Calculated properties

At the r²SCAN level, NiPt2Co (C2/m, #12) shows a density of 15.84 g/cc, a mean nearest-neighbour distance of 2.637 angstrom and an average distance from Co to its 12 nearest neighbors of 2.662 angstrom.
When Al2Si2O7 (metakaolinite) is measured, the density is 2.6 g/cm³ (298 K). According to r²SCAN, Al2Si2O7 (C2/m, #12) has a density of 3.430 g/cc, a mean nearest-neighbour distance of 1.664 angstrom, a cell parameter a of 6.014 angstrom, a unit cell dimension b of 7.962 angstrom, a lattice parameter c of 4.631 angstrom and a lattice angle β of the conventional cell of 104.1 deg.
At the r²SCAN level, AuNaI2 (P63/mmc, #194) shows a density of 4.711 g/cc, a mean nearest-neighbour distance of 2.722 angstrom, a cell parameter a of 4.806 angstrom, a lattice parameter c of 16.70 angstrom and a mean distance between the sodium site and the 6 closest atoms of 3.211 angstrom.
At the r²SCAN level, InY2CaC (P4/mmm, #123) shows a density of 4.689 g/cc, a mean nearest-neighbour distance of 2.675 angstrom, a cell parameter a of 4.914 angstrom, a lattice parameter c of 5.056 angstrom and a mean distance between the carbon site and the 6 closest atoms of 2.481 angstrom.
Measurements on CS2 (Cmce) find a density of 1.554 g/cm³. According to r2SCAN+D3(BJ), CS2 (C2/c, #15) has a density of 1.592 g/cc, a mean nearest-neighbour distance of 1.552 angstrom, a cell parameter a of 8.006 angstrom, a unit cell dimension b of 7.970 angstrom, a lattice parameter c of 5.824 angstrom and a lattice angle β of the conventional cell of 121.3 deg.
According to r²SCAN, AuAlSe2 (C2/c) has a density of 7.134 g/cc, a mean nearest-neighbour distance of 2.455 angstrom, a cell parameter a of 15.26 angstrom, a unit cell dimension b of 3.775 angstrom, a lattice parameter c of 6.477 angstrom and a lattice angle β of the conventional cell of 107.7 deg.
At the HSE level, ZnK2Cs2P2 (R-3m, #166) shows a density of 2.850 g/cc, a mean nearest-neighbour distance of 2.888 angstrom, a cell parameter a of 6.056 angstrom, a lattice parameter c of 25.94 angstrom and an average distance from the P site to its first coordination shell of 2.217 angstrom.
According to r²SCAN, Be4ZnSe5 (R3m) has a density of 4.506 g/cc, a mean nearest-neighbour distance of 2.247 angstrom, a cell parameter a of 3.721 angstrom, a lattice parameter c of 45.76 angstrom and a mean distance between the beryllium site and the 4 closest atoms of 2.258 angstrom.